- a-HfO₂ with an OH site density of 6.7 sites/nm², HfCl4 adsorbed on a full inhibitor layer of hexafluoroacetylacetone (enol) (bound by Hhfac + OH* → C5HO2F6* + H2O; 2.5 per nm²), less one molecule per cell,, 1.19 nm² cell: r2SCAN+rVV10 (remark: one patch of a glass that a learned potential made; the reference layer relaxed to a lower form) shortest distance from the molecule's Cl to the surface's H 2.03 Å, shortest distance from the molecule's Hf to the surface's O 2.10 Å, height of the precursor's Hf above the undisturbed layer's top heavy atom -4.5 Å, net Bader charge of the adsorbed molecule -0.14 e
- amorphous Si3N4 with 4.3 NH2 and 4.3 NH per nm², HfCl4 adsorbed on a full inhibitor layer of phenol (bound by phenol → C6H5O* + H*; 1.7 per nm²), 1.16 nm² cell: r2SCAN+rVV10 (remark: one patch of a glass that a learned potential made; the slab has a lower form) shortest distance from the molecule's Cl to the surface's H 2.18 Å, shortest distance from the molecule's Hf to the surface's N 2.34 Å, height of the precursor's Hf above the undisturbed layer's top heavy atom -2.1 Å, net Bader charge of the adsorbed molecule -0.14 e
- amorphous MoO3 with 4.1 OH per nm² (a model of molybdenum's native oxide), HfCl4 adsorbed on a full inhibitor layer of bis(dimethylamino)dimethylsilane (bound by SiMe2(NMe2)2 + H* → SiC4H12N* + C2H7N; 2.0 per nm²), 1.46 nm² cell: r2SCAN+rVV10 (remark: one patch of a glass that a learned potential made) shortest distance from the molecule's Cl to the surface's H 2.10 Å, shortest distance from the molecule's Hf to the surface's O 2.22 Å, height of the precursor's Hf above the undisturbed layer's top heavy atom -1.6 Å, net Bader charge of the adsorbed molecule -0.06 e
- disordered RuO₂ layer on Ru(0001), with 3.8 OH per nm² (a model of ruthenium's native oxide), HfCl4 adsorbed on a full inhibitor layer of pyridine (bound by pyridine → pyridine*; 1.9 per nm²), 1.57 nm² cell: r2SCAN+rVV10 (remark: one patch of a glass that a learned potential made; the reference layer relaxed to a lower form) shortest distance from the molecule's Cl to the surface's H 2.06 Å, shortest distance from the molecule's Hf to the surface's O 2.06 Å, height of the precursor's Hf above the undisturbed layer's top heavy atom -2.4 Å, net Bader charge of the adsorbed molecule -0.11 e
- hydrogen-terminated 4H-SiC(0001) surface with one H bonded to each topmost Si, MoCl5 adsorbed, 0.98 nm² cell: r2SCAN+rVV10 (remark: on the hexagonally stacked one of this polytype's two terraces) shortest distance from the molecule's Cl to the surface's H 2.92 Å, net Bader charge of the adsorbed molecule -0.03 e
- (101) face of α-cristobalite (SiO₂) bearing 4.9 single silanol groups per square nanometer, HfCl4 adsorbed on a full inhibitor layer of (dimethylamino)trimethylsilane (bound by SiMe3(NMe2) + H* → SiC3H9* + C2H7N; 2.5 per nm²), less one molecule per cell,, 1.63 nm² cell: r2SCAN+rVV10 shortest distance from the molecule's Cl to the surface's H 2.58 Å, shortest distance from the molecule's Hf to the surface's O 2.32 Å, height of the precursor's Hf above the undisturbed layer's top heavy atom -0.6 Å, net Bader charge of the adsorbed molecule -0.03 e
- OH-covered Cu₂O(100) (5.6 bridging OH per nm²), a model for native Cu oxide, HfCl4 adsorbed on a full inhibitor layer of acetylacetone (enol) (bound by Hacac + OH* → C5H7O2* + H2O; 2.8 per nm²), less one molecule per cell,, 1.43 nm² cell: r2SCAN+rVV10 shortest distance from the molecule's Cl to the surface's H 2.27 Å, shortest distance from the molecule's Hf to the surface's O 2.23 Å, shortest distance from the molecule's Hf to an inhibitor's O 2.10 Å, height of the precursor's Hf above the undisturbed layer's top heavy atom -0.9 Å, net Bader charge of the adsorbed molecule -0.17 e
- a-Al₂O₃ with an OH site density of 7.2 sites/nm², MoCl5 adsorbed on a full inhibitor layer of (dimethylamino)dimethyl(3,3,3-trifluoropropyl)silane (bound by SiMe2(C2H4CF3)(NMe2) + H* → SiC5H10F3* + C2H7N; 1.8 per nm²), 1.11 nm² cell: r2SCAN+rVV10 (remark: one patch of a glass that a learned potential made; the slab has a lower form) shortest distance from the molecule's Cl to the surface's H 2.25 Å, shortest distance from the molecule's Mo to the surface's O 2.16 Å, height of the precursor's Mo above the undisturbed layer's top heavy atom -1.7 Å, net Bader charge of the adsorbed molecule -0.16 e